Simulation summary

We ran DFT (r2SCAN) on AlGe (Pmma) and found that its E_f is 0.03 eV atom⁻¹. When Fe₃Rh₄ (R3̄, rhombohedral) is calculated with DFT (r2SCAN), the E_f is -0.17 eV atom⁻¹. When TmPtScO₅ (Pbam, orthorhombic) is calculated with DFT (r2SCAN), the E_f is -2.69 eV atom⁻¹. We ran DFT-PBEsol on LaYCo₂Ni₆B₂ (P6/mmm, hexagonal) and found that its E_f is -0.39 eV atom⁻¹. We ran r2SCAN+rVV10 on Ta₂S₅ (P2₁/m, monoclinic) and found that its E_f is -1.03 eV atom⁻¹. We ran r2SCAN+rVV10 on Sn₃SbAs (R3̄m, rhombohedral) and found that its E_f is -0.03 eV atom⁻¹. When MnCoB4 (P21/m) is calculated with DFT (r2SCAN), the E_f is -0.17 eV atom⁻¹. When Ca2CuIn (C2/m) is calculated with DFT (r2SCAN), the E_f is -0.32 eV atom⁻¹. We ran r2SCAN+rVV10 on MnZrSe3 (Pnma) and found that its E_f is -1.30 eV atom⁻¹. When Cu₅FeGa₂Rh₄O₁₃ (P6̄m2, hexagonal) is calculated with r2SCAN+U, the E_f is -1.17 eV atom⁻¹. When Mn3AlAs3 (Cm) is calculated with r2SCAN+rVV10, the E_f is -0.34 eV atom⁻¹. We ran r2SCAN+U+rVV10 on CrP₂O₆ (I4/mmm, tetragonal) and found that its E_f is -2.20 eV atom⁻¹. When BaMn₃FeF₁₁ (R3c, rhombohedral) is calculated with DFT (r2SCAN), the E_f is -3.07 eV atom⁻¹. When BiTeS₂ (R3m, rhombohedral) (spin polarization neglected) is calculated with r2SCAN+rVV10, the E_f is -0.23 eV atom⁻¹. We ran r2SCAN+rVV10 on Mg₂Ti₂Se₅ (P1, triclinic) and found that its E_f is -1.38 eV atom⁻¹. When SiTeS (I212121) is calculated with r2SCAN+rVV10, the E_f is -0.37 eV atom⁻¹.